Calculated properties

Compound & Space group & Functional & Remark & Formation enthalpy [eV atom⁻¹] \\
\hline
Ti$_8$Si$_5$C & I$\bar{4}$ & MS-PBEl & doubtful: it includes the strain energy of another functional's geometry & -0.6 \\